Crystal  Case  Theory  Remark  Energy relative to the polar form [meV per 5-atom cell]
1L Al2Se2Te (α-In2Se3 prototype, bottom→top Se-Al-Se-Al-Te)  polar AbBaC stacking held at the lattice of the polar form, whose tetrahedral metal is at the bottom  r2SCAN meta-GGA  not checked against measurements  7.24